We ran HISS on a neutral Pd-site vacancy in tetragonal YPd2Zn4 (P4_2/mnm, tetragonal) (28-atom cell) and found that its density of states N(E) averaged over approximately EF ± 0.4 eV is 0.304 states/eV per atom. When a substitutional Cr impurity in body-centered cubic Au (3.12% Cr) is calculated with DFT-r2SCAN, the density of states N(E) averaged over approximately EF ± 0.4 eV is 0.292 states/eV per atom, the spin polarization near the Fermi level is 6.84 %, the net μ_spin per cell is 4.319 μB and the max. atomic spin moment ms is 3.953 μB. When a (110)-oriented film of HfPtNiIn (about 9 Å thick, with Ga for the outermost In) is calculated with optB88-vdW, the electron work function is 4.40 eV. When In incorporated on the W sublattice in hexagonal TiW2NbSe8 (P-6m2, hexagonal) (25% In) is calculated with r2SCAN+rVV10, the lattice parameter a is 3.420 Å, the lattice parameter c is 26.09 Å, the ⟨d⟩ from the doped site to its 6 NNs is 2.704 Å and the ΔV/V (per-atom volumes) is 2.781 %.